Q: What does rigid-ion Morse (force field) give for ScAlO3 in #127?
A: The θ_D from the mean sound velocity is 820.9 K.

Task: estimate the PBEsol result for GaBP2 in #160.
Answer: θ_D from the mean sound velocity 606.5 K

Q: What does PET-OMat-S (machine-learned potential) give for In4N2PSb in #8?
A: The θ_D from the mean sound velocity is 235.3 K.

Task: estimate the LDA result for NiCuAl2 in P4/mmm.
Answer: θ_D from the mean sound velocity 502.4 K